Si2GeO6 (C2) was studied in PBEsol (remark: doubtful), where its direction-averaged hole mass m_h (harmonic mean) equals 3.362 m_0.
Within PBE, rhombohedral GeTa3C3Sn (R3m, #160) is found to have a V/N of 16.6 Å³/atom.
Within PBEsol+U, orthorhombic MnNiCl4 (Cmmm, #65) ([001]–[010] shear strain: +1.5%) is found to have a highest spin magnetic moment among all atomic sites of 4.579 μB.
Within PBEsol, tetragonal Sr3Hf2ZrO9 (P4/mmm, #123) (-3% biaxial strain parallel to (001)) is found to have an effective mass of electrons of 0.46 m_0.
tetragonal TlAl2P3 (I-4m2, #119) was studied in LDA, where its softest optical mode frequency at q = 0 (negative if unstable) equals 65.40 cm-1.
Within PBEsol, trigonal ZrMo3N4 (P-3m1, #164) is found to have a V/N of 10.3 Å³/atom.
Within WC, tetragonal Rh2Cu (I4/mcm, #140) (+1.5% (100) biaxial strain, out-of-plane dimension fixed) is found to have a total magnetic moment per atom of 0.57 μB/atom.
Within PBEsol, Y2MnIrPb2 (P-4m2) is found to have a total magnetic moment per atom of 0.62 μB/atom.